{"compound": "beta-InGaO3", "system": "(1 0 0) surface plane, 6.4 Å film", "method": "DFT-LDA", "CBM depth below vacuum [eV]": 5.20}
{"compound": "Hf3S2Se2Te2", "system": "Bi substitutional on Te in a sheet, 1 in 6", "method": "MACE-MPA-0 (machine-learned potential)", "substitutional energy [eV]": 1.57}
{"compound": "PbMg2S3O12", "space_group": "P63/m", "method": "r2SCAN meta-GGA", "electron band mass [mₑ]": 1.60}
{"compound": "TaC (tantalum carbide)", "system": "film with its surfaces parallel to the (001) planes, about 9 Å thick, with Nb for the outermost Ta", "method": "DFT-LDA", "electronic DOS in a window of about ±0.2 eV centered on the Fermi energy [states/eV per atom]": 0.417}
{"compound": "HfZrCN", "space_group": "R3m", "system": "neutral vacancy on the Hf sublattice, 28-atom cell", "method": "DFT (PBE)", "electronic DOS in a window of about ±0.4 eV centered on the Fermi energy [states/eV per atom]": 0.171}
{"compound": "rocksalt silver bromide", "space_group": "Fm-3m", "system": "(0 0 1) surface plane, 14.6 Å film", "method": "SevenNet-l3i5 (machine-learned potential)", "surface energy σ [J/m2]": 0.10}
{"compound": "FePdNi intermetallic", "space_group": "Imm2", "system": "(0 1 0) surface plane, 8.8 Å film", "method": "DFT-LDA", "remark": "doubtful: it includes the strain energy of another functional's geometry", "surface energy σ [J/m2]": 2.71}
{"compound": "Ge2Sn", "space_group": "P-3m1", "system": "(11-20) surface plane, 4.2 Å film, hydrogen-capped", "method": "DFT (PBEsol)", "calculated lowest direct bandgap [eV]": 1.940}